Formula & Symmetry & System & Theory & Remark & Result \\
\hline
4H-SiC & P63mc & Ti on Si's site, on the 2a site with 4 C neighbours at a mean 1.88 Å & DD-RSH-CAM & this method missed its lab check on levels & ZPL position for hole capture by a center of charge -1 3.02 eV; relaxation energy for hole capture in charge state -1 0.46 eV; average phonon energy for hole capture in charge state -1 93 meV; lower bound on the Huang–Rhys factor S for hole capture in charge state -1 4.9; classical nonradiative hole-trapping barrier (defect charge -1 before capture) 3.60 eV; PL band maximum ħω_max for radiative capture of a VBM hole in charge state -1 2.57 eV \\
C & Fd$\bar{3}$m, no. 227 & Y$_{C}$ center & DD-RSH-CAM & not converged with the cell's size; this method missed its lab check on levels & ZPL of the conduction-band-to-defect transition (initial charge state 0) 3.00 eV; Franck–Condon shift for electron capture at charge 0 0.36 eV; average phonon energy ⟨ħω⟩ for electron trapping at a defect of charge 0 72 meV; lower-bound Huang-Rhys factor for capture of an electron by the defect with charge 0 5.1; classical electron capture barrier for charge state 0 4.81 eV; luminescence band maximum for radiative capture of an electron by the defect with charge 0 2.64 eV \\
anosovite-type Ta$_{3}$N$_{5}$ & - & Cl$_{i}$ center & r2SCAN with HSE06 band edges & a lower state may be missing & ZPL of the conduction-band-to-defect transition (initial charge state 0) 1.57 eV; Franck–Condon shift for electron capture at charge 0 1.05 eV; average phonon energy ⟨ħω⟩ for electron trapping at a defect of charge 0 40 meV; lower-bound Huang-Rhys factor for capture of an electron by the defect with charge 0 26.2; classical electron capture barrier for charge state 0 0.06 eV \\
monoclinic ZrO$_{2}$ & P2$_{1}$/c, no. 14 & Re$_{Zr}$ center & DD-RSH-CAM & - & ZPL position for hole capture by a center of charge 0 3.32 eV; relaxation energy for hole capture in charge state 0 1.43 eV; average phonon energy for hole capture in charge state 0 63 meV; lower bound on the Huang–Rhys factor S for hole capture in charge state 0 22.7; classical nonradiative hole-trapping barrier (defect charge 0 before capture) 0.63 eV; PL band maximum ħω_max for radiative capture of a VBM hole in charge state 0 1.89 eV \\
cubic Y$_{2}$O$_{3}$ & - & Mo$_{i}$ center & r2SCAN with HSE06 band edges & a lower state may be missing; an unsure finite-size correction; a charge may not be stable & ZPL position for hole capture by a center of charge +2 2.95 eV; relaxation energy for hole capture in charge state +2 0.91 eV; average phonon energy for hole capture in charge state +2 58 meV; lower bound on the Huang–Rhys factor S for hole capture in charge state +2 15.5; classical nonradiative hole-trapping barrier (defect charge +2 before capture) 1.15 eV; spectral width of the emission at T = 300 K (h⁺ capture, initial q = +2) 0.60 eV \\
2H-MoS$_{2}$ & P6$_{3}$/mmc, no. 194 & In$_{Mo}$ center & r2SCAN+rVV10 with HSE06 band edges & a lower state may be missing; this method missed its lab check on levels & ZPL of the conduction-band-to-defect transition (initial charge state 0) 0.96 eV; Franck–Condon shift for electron capture at charge 0 0.05 eV; full width at half maximum of the emission band at 300 K for electron capture at charge 0 0.12 eV \\
CuAu-I GaAlAs$_{2}$ & - & C$_{i}$ center, an ordered alloy & r2SCAN with HSE06 band edges & a lower state may be missing; a charge may not be stable & ZPL position for hole capture by a center of charge -1 1.35 eV; relaxation energy for hole capture in charge state -1 0.86 eV \\
α-SnO & - & Ta$_{Sn}$ center & DD-RSH-CAM & an unsure finite-size correction; a charge may not be stable; this method missed its lab check on levels & ZPL of the conduction-band-to-defect transition (initial charge state +2) 0.32 eV; Franck–Condon shift for electron capture at charge +2 0.27 eV; average phonon energy ⟨ħω⟩ for electron trapping at a defect of charge +2 47 meV; lower-bound Huang-Rhys factor for capture of an electron by the defect with charge +2 5.8; classical electron capture barrier for charge state +2 0.00 eV \\